HSE06 run on V3Cr4 (space group R-3), tin at the vanadium position, on 1 of 12 sublattice sites finished: substitution energy = 1.30 eV
GGA-PBEsol run on AuGeAs2 (space group I-42d), silver at the gold position, on 1 of 8 sublattice sites finished: substitution energy = 0.27 eV
HSE06 run on La4Ti3O12 (space group R-3), bismuth at the titanium position (site 2 of 2), on 1 of 6 sublattice sites finished: substitution energy = 8.93 eV
r2SCAN+SOC run on Ag7In2Ga2Sn (space group Cmmm), Pt substituting for Ag (next to 8 Ag and 4 Sn), 1 in 14 (remark: doubtful: it includes the strain energy of another functional's geometry) finished: substitution energy = -0.35 eV